DFT results

With DFT (PBEsol), we obtain for orthorhombic tridymite (SiO$_{2}$) (#20) (under biaxial strain of +1.5% in the (001) plane) a longest distance from Si to its first shell of neighbours of 1.621 Å and a strain normal to the (001) plane of 0.150 %.

Calculations on Ir$_{2}$PtNiSi$_{4}$ (#6) (uniaxial strain ε = +2.4% along [100]) with DFT (PBE) yield a longest distance from Si to its first shell of neighbours of 2.822 Å and a mean transverse strain of -0.775 %.

Calculations on HfTaNb$_{2}$Si$_{4}$ (#47) (at 5 GPa) with DFT (PBE) yield a longest distance from Si to its first shell of neighbours of 3.016 Å and a change in volume of -3.037 %.

Calculations on Co$_{2}$GeSi (#4) (under biaxial strain of +0.5% in the (001) plane) with DFT (PBEsol) yield a longest distance from Si to its first shell of neighbours of 2.814 Å and a strain normal to the (001) plane of -0.437 %.

With DFT (r2SCAN), we obtain for Ge$_{2}$Si$_{3}$ (#44) (uniaxial strain ε = +0.5% along [001]) a longest distance from Si to its first shell of neighbours of 2.402 Å and a mean transverse strain of -0.123 %.

Calculations on TiVSi$_{4}$ (#22) with DFT (r2SCAN) yield a longest distance from Si to its first shell of neighbours of 2.748 Å.

With DFT (PBEsol), we obtain for CoNiSi$_{2}$ (#31) a longest distance from Si to its first shell of neighbours of 2.605 Å.

With DFT (PBE), we obtain for GeSi$_{2}$O$_{6}$ (#21) (uniaxial strain ε = -0.8% along [100]) a longest distance from Si to its first shell of neighbours of 1.627 Å and a mean transverse strain of 0.280 %.

With DFT (PBEsol), we obtain for CoNi4Si10 (Immm) (+2% biaxial strain in the (010) plane) a longest distance from Si to its first shell of neighbours of 2.715 Å and a strain normal to the (010) plane of -2.422 %.

With DFT (PBEsol), we obtain for SnSi3O8 (Pmmm) (+1% biaxial strain in the (001) plane) a longest distance from Si to its first shell of neighbours of 1.923 Å and a strain normal to the (001) plane of -0.248 %.

With DFT (PBE), we obtain for HfTi3Si4 (P21/m) (-1.5% biaxial strain in the (001) plane) a longest distance from Si to its first shell of neighbours of 2.847 Å and a strain normal to the (001) plane of 0.820 %.

Calculations on WTi$_{3}$Si$_{3}$Ge (#6) (under biaxial strain of +2.4% in the (001) plane) with DFT (r2SCAN) yield a longest distance from Si to its first shell of neighbours of 3.147 Å and a strain normal to the (001) plane of -2.138 %.

Calculations on Mo$_{10}$Ge$_{3}$Si$_{3}$ (#42) (uniaxial strain ε = -2.4% along [100]) with DFT (PBE) yield a longest distance from Si to its first shell of neighbours of 2.772 Å and a mean transverse strain of 0.618 %.

Calculations on Sn$_{2}$GeSi (#25) (uniaxial strain ε = -1.5% along [100]) with DFT (PBE) yield a longest distance from Si to its first shell of neighbours of 2.632 Å and a mean transverse strain of 0.355 %.

Calculations on Zr$_{2}$W$_{3}$Ti$_{3}$Si$_{8}$ (#25) (uniaxial strain ε = +1% along [001]) with DFT (PBE) yield a longest distance from Si to its first shell of neighbours of 3.127 Å.

Calculations on HfTiSi$_{2}$ (#65) (at 5 GPa) with DFT (PBEsol) yield a longest distance from Si to its first shell of neighbours of 2.926 Å and a change in volume of -3.492 %.

With DFT (PBEsol), we obtain for HfWTi$_{2}$Si$_{4}$ (#6) (uniaxial strain ε = +2% along [010]) a longest distance from Si to its first shell of neighbours of 2.791 Å and a mean transverse strain of -0.687 %.

Calculations on TaNbMoSi6 (No. 3) (+2% uniaxial strain along [001]) with DFT (PBEsol) yield a longest distance from Si to its first shell of neighbours of 3.314 Å and a mean transverse strain of -0.331 %.

With DFT (r2SCAN), we obtain for orthorhombic IrSi (at 7.5 GPa) a longest distance from Si to its first shell of neighbours of 2.666 Å and a change in volume of -3.105 %.

Calculations on Si2GeN4 (P21/m) (-2.4% biaxial strain in the (100) plane) with DFT (PBEsol) yield a longest distance from Si to its first shell of neighbours of 1.734 Å and a strain normal to the (100) plane of 1.845 %.

With DFT-LDA, we obtain for EuZnSiSe4 (Ama2) (+1% biaxial strain in the (010) plane) a longest distance from Si to its first shell of neighbours of 2.313 Å and a strain normal to the (010) plane of -0.516 %.

Calculations on orthorhombic PtSi (at 6 GPa) with DFT (PBEsol) yield a longest distance from Si to its first shell of neighbours of 2.818 Å and a change in volume of -2.802 %.

Calculations on Pt$_{3}$CoGeSi$_{3}$ (#6) (under biaxial strain of -1% in the (001) plane) with DFT (r2SCAN) yield a longest distance from Si to its first shell of neighbours of 2.729 Å and a strain normal to the (001) plane of 0.966 %.

Calculations on Sn$_{2}$GeSi$_{5}$ (#8) (uniaxial strain ε = -2% along [100]) with DFT (PBEsol) yield a longest distance from Si to its first shell of neighbours of 2.557 Å and a mean transverse strain of 0.585 %.